Relaxed structures from a DFT study of the reaction SiH3* → SiH2* + H* (decomposition of an adsorbed fragment; the group's H moves to a surface Ga atom that is two bonds from its site, and its Si atom bonds to a surface P atom that is three or more bonds from its site) at two bonded surface atoms (Ga-SiH3 and P-H) on otherwise clean GaP(110)

They can include metastable forms, forms that only their symmetry keeps from distorting, and reference structures, such as a clean host or a free molecule. Many lattices were held, and may come from another functional. Learned potentials proposed many of the starting structures, and made any amorphous part.

A slab (30 Ga, 16 H, 30 P and 1 Si atoms), relaxed in r2SCAN+rVV10 with the first 24 atoms held:
77
Lattice="11.5332 0 0 0 10.8736 0 0 0 25" pbc="T T F"
H 1.922 3.625 6
H 5.767 3.625 6
H 9.611 3.625 6
H 1.922 9.062 6
H 5.767 9.062 6
H 9.611 9.062 6
H 0 0.534 6.114
H 3.844 0.534 6.114
H 7.689 0.534 6.114
H 0 5.97 6.114
H 3.844 5.97 6.114
H 7.689 5.97 6.114
P 0 1.359 7.282
P 3.844 1.359 7.282
P 7.689 1.359 7.282
Ga 1.922 2.718 7.282
Ga 5.767 2.718 7.282
Ga 9.611 2.718 7.282
P 0 6.796 7.282
P 3.844 6.796 7.282
P 7.689 6.796 7.282
Ga 1.922 8.155 7.282
Ga 5.767 8.155 7.282
Ga 9.611 8.155 7.282
P 1.923 4.019 9.21
P 5.767 4.005 9.231
P 9.61 4.012 9.217
Ga 3.852 5.371 9.178
Ga 7.685 5.37 9.176
Ga 11.529 5.371 9.173
P 1.923 9.448 9.217
P 5.769 9.447 9.218
P 9.608 9.451 9.214
Ga 3.848 10.804 9.165
Ga 7.688 10.813 9.179
Ga 11.531 10.807 9.177
P 3.851 1.295 11.091
P 7.69 1.282 11.117
P 11.531 1.281 11.12
Ga 1.917 2.646 11.098
Ga 9.608 2.65 11.12
P 3.847 6.705 11.129
P 7.692 6.705 11.124
P 11.525 6.714 11.112
Ga 1.921 8.069 11.107
Ga 5.772 8.073 11.112
Ga 9.606 8.085 11.111
Ga 5.782 2.66 11.158
P 1.92 4.05 13.011
P 1.917 9.459 13.027
P 5.791 9.466 13.033
P 9.598 9.474 13.026
Ga 3.857 10.775 12.99
Ga 7.688 0.002 13.12
P 5.776 3.971 13.105
P 9.603 4.008 13.059
Ga 3.892 5.371 13.116
Ga 7.667 5.369 13.107
Ga 11.511 5.388 13.091
Ga 11.527 10.817 13.093
Ga 1.777 2.337 14.531
Ga 1.919 7.698 14.528
Ga 5.775 7.715 14.549
Ga 9.609 7.724 14.537
Ga 9.579 2.252 14.591
P 3.877 1.374 14.848
Ga 5.926 2.694 15.106
P 7.695 6.585 15.15
P 11.529 6.578 15.142
P 7.686 1.118 15.172
P 11.512 1.108 15.179
P 3.846 6.593 15.152
H 3.691 0.495 15.943
Si 5.662 3.624 17.293
H 4.397 4.378 17.477
H 6.804 4.475 17.713
H 5.614 2.442 18.199

A slab (30 Ga, 16 H, 30 P and 1 Si atoms), relaxed in r2SCAN+rVV10 with the first 24 atoms held:
77
Lattice="11.5332 0 0 0 10.8736 0 0 0 25" pbc="T T F"
H 1.922 3.625 6
H 5.767 3.625 6
H 9.611 3.625 6
H 1.922 9.062 6
H 5.767 9.062 6
H 9.611 9.062 6
H 0 0.534 6.114
H 3.844 0.534 6.114
H 7.689 0.534 6.114
H 0 5.97 6.114
H 3.844 5.97 6.114
H 7.689 5.97 6.114
P 0 1.359 7.282
P 3.844 1.359 7.282
P 7.689 1.359 7.282
Ga 1.922 2.718 7.282
Ga 5.767 2.718 7.282
Ga 9.611 2.718 7.282
P 0 6.796 7.282
P 3.844 6.796 7.282
P 7.689 6.796 7.282
Ga 1.922 8.155 7.282
Ga 5.767 8.155 7.282
Ga 9.611 8.155 7.282
P 1.923 4.019 9.213
P 5.768 4.006 9.23
P 9.61 4.011 9.218
Ga 3.853 5.372 9.178
Ga 7.686 5.371 9.177
Ga 11.529 5.372 9.175
P 1.923 9.448 9.218
P 5.769 9.448 9.219
P 9.609 9.452 9.216
Ga 0 10.808 9.179
Ga 3.847 10.805 9.163
Ga 7.688 10.813 9.179
P -0.001 1.28 11.125
P 3.851 1.292 11.088
P 7.69 1.281 11.122
Ga 1.918 2.645 11.104
Ga 9.608 2.648 11.12
P 3.847 6.71 11.128
P 7.694 6.708 11.125
P 11.52 6.716 11.116
Ga 1.917 8.068 11.106
Ga 5.776 8.075 11.114
Ga 9.604 8.094 11.12
Ga 5.783 2.659 11.154
P 1.922 4.049 13.016
P 1.91 9.451 13.031
P 5.794 9.461 13.04
P 9.595 9.482 13.042
Ga 3.852 10.758 12.977
Ga 7.682 0.013 13.137
P 5.774 3.975 13.093
P 9.605 4.009 13.058
Ga 3.892 5.376 13.111
Ga 7.669 5.37 13.105
Ga 11.515 5.388 13.094
Ga 11.527 10.825 13.105
Ga 1.784 2.341 14.548
Ga 1.925 7.693 14.539
Ga 9.614 7.723 14.547
Ga 9.578 2.266 14.605
Ga 5.783 7.707 14.557
P 3.878 1.356 14.825
Ga 5.905 2.708 15.1
P -0.001 6.573 15.149
P 7.674 1.146 15.189
P 11.511 1.119 15.192
P 3.853 6.586 15.156
P 7.704 6.577 15.154
H 3.697 0.488 15.93
Si 5.332 3.715 17.198
H 3.852 3.868 17.257
H 5.965 5.016 17.521
H 5.711 2.731 18.251

A slab (30 Ga, 16 H, 30 P and 1 Si atoms), relaxed in r2SCAN+rVV10 with the first 24 atoms held:
77
Lattice="11.5332 0 0 0 10.8736 0 0 0 25" pbc="T T F"
H 1.922 3.625 6
H 5.767 3.625 6
H 9.611 3.625 6
H 1.922 9.062 6
H 5.767 9.062 6
H 9.611 9.062 6
H 0 0.534 6.114
H 3.844 0.534 6.114
H 7.689 0.534 6.114
H 0 5.97 6.114
H 3.844 5.97 6.114
H 7.689 5.97 6.114
P 0 1.359 7.282
P 3.844 1.359 7.282
P 7.689 1.359 7.282
Ga 1.922 2.718 7.282
Ga 5.767 2.718 7.282
Ga 9.611 2.718 7.282
P 0 6.796 7.282
P 3.844 6.796 7.282
P 7.689 6.796 7.282
Ga 1.922 8.155 7.282
Ga 5.767 8.155 7.282
Ga 9.611 8.155 7.282
P 1.919 3.999 9.232
P 5.765 4.008 9.207
P 9.617 4.007 9.231
Ga 0.008 5.374 9.185
Ga 3.838 5.367 9.176
Ga 7.69 5.359 9.151
P 1.917 9.45 9.22
P 5.765 9.46 9.211
P 9.618 9.457 9.214
Ga 0.002 10.818 9.181
Ga 3.835 10.806 9.176
Ga 7.695 10.811 9.178
P 3.827 1.277 11.114
P 7.69 1.259 11.129
P 11.526 1.251 11.145
Ga 5.76 2.612 11.082
Ga 9.615 2.629 11.134
P 0.013 6.728 11.135
P 3.84 6.726 11.117
P 7.703 6.759 11.054
Ga 1.936 8.114 11.142
Ga 5.754 8.095 11.105
Ga 9.635 8.102 11.117
Ga 1.9 2.645 11.156
P 5.753 4.003 12.935
Ga 7.67 5.311 12.885
P 5.765 9.484 13.044
Ga 3.878 0.031 13.128
P 1.916 3.98 13.072
P 9.616 3.99 13.074
Ga 0.015 5.351 13.083
Ga 3.822 5.352 13.06
P 9.595 9.436 13.079
P 1.947 9.499 13.095
Ga 0.008 10.85 13.177
Ga 7.69 10.861 13.155
Ga 5.581 7.725 14.506
Ga 9.662 2.224 14.648
Ga 1.88 7.708 14.567
Ga 9.671 7.669 14.581
P 3.968 1.584 14.947
Ga 6.078 2.846 14.95
P 7.564 6.563 14.941
Ga 1.832 2.707 15.081
P 0.068 1.146 15.195
P 7.698 1.159 15.168
P -0.001 6.506 15.195
P 3.777 6.519 15.169
H 4.018 0.708 16.061
H 1.864 3.662 16.309
Si 7.029 4.738 16.292
H 8.382 4.304 16.762
H 6.341 5.356 17.458

A slab (30 Ga, 16 H, 30 P and 1 Si atoms), relaxed in r2SCAN+rVV10 with the first 24 atoms held:
77
Lattice="11.5332 0 0 0 10.8736 0 0 0 25" pbc="T T F"
H 1.922 3.625 6
H 5.767 3.625 6
H 9.611 3.625 6
H 1.922 9.062 6
H 5.767 9.062 6
H 9.611 9.062 6
H 0 0.534 6.114
H 3.844 0.534 6.114
H 7.689 0.534 6.114
H 0 5.97 6.114
H 3.844 5.97 6.114
H 7.689 5.97 6.114
P 0 1.359 7.282
P 3.844 1.359 7.282
P 7.689 1.359 7.282
Ga 1.922 2.718 7.282
Ga 5.767 2.718 7.282
Ga 9.611 2.718 7.282
P 0 6.796 7.282
P 3.844 6.796 7.282
P 7.689 6.796 7.282
Ga 1.922 8.155 7.282
Ga 5.767 8.155 7.282
Ga 9.611 8.155 7.282
P 1.918 4.005 9.226
P 5.766 4.005 9.21
P 9.615 4.001 9.231
Ga 3.841 5.36 9.158
Ga 7.691 5.364 9.171
Ga 11.529 5.374 9.183
P 1.914 9.452 9.22
P 5.769 9.459 9.213
P 9.613 9.453 9.212
Ga 3.839 10.804 9.172
Ga 7.696 10.811 9.182
Ga 11.53 10.815 9.177
P 0.015 1.246 11.138
P 3.843 1.265 11.113
P 7.706 1.262 11.136
Ga 1.913 2.635 11.132
Ga 5.789 2.608 11.088
Ga 9.63 2.629 11.14
P 7.692 6.73 11.103
P 11.506 6.732 11.131
P 3.833 6.751 11.074
Ga 1.898 8.086 11.12
Ga 5.775 8.096 11.109
Ga 9.589 8.124 11.132
P 5.779 4.005 12.938
Ga 3.846 5.292 12.907
P 1.911 3.966 13.048
Ga 7.695 5.36 13.04
P 9.616 3.999 13.068
Ga 0.021 5.349 13.071
P 1.94 9.402 13.105
P 5.779 9.487 13.055
P 9.575 9.519 13.065
Ga 3.831 10.815 13.081
Ga 7.641 0.079 13.22
Ga 0.002 10.835 13.16
Ga 5.962 7.721 14.512
Ga 9.684 7.736 14.52
Ga 1.897 7.619 14.615
Ga 9.544 2.266 14.655
P 3.772 1.453 14.876
Ga 1.696 2.65 15.035
Ga 5.701 2.891 14.997
P 4.014 6.516 14.987
P 7.799 6.534 15.131
P 11.468 1.116 15.172
P 7.523 1.34 15.247
P 11.531 6.498 15.187
H 3.87 0.616 16.015
H 1.742 3.618 16.25
Si 4.812 4.792 16.383
H 3.65 4.426 17.231
H 5.757 5.547 17.246
